LAK on r2SCAN geometries gives SiGe (space group F-43m) doped with 7.3×10²⁰ cm⁻³ Be occupying 3.12% of the Si sublattice (ordered alloy, periodically repeated neutral dopants, lattice constants fixed at the undoped r2SCAN values, no SOC) (remark: not checked against measurements) a L-valley offset from the conduction band edge in the undoped material of 0.451 eV and a change in L-valley energy upon doping, measured from the conduction band edge of 0.010 eV.

LAK on r2SCAN geometries gives P-doped GaAs (F-43m, 6.25% of As sites substituted, 1.4×10²¹ cm⁻³) (neutral dopants in a periodic supercell, undoped r2SCAN lattice parameters, without SOC) (remark: not checked against measurements) a L-valley offset from the conduction band edge in the undoped material of 0.276 eV and a change in L-valley energy upon doping, measured from the conduction band edge of -0.006 eV.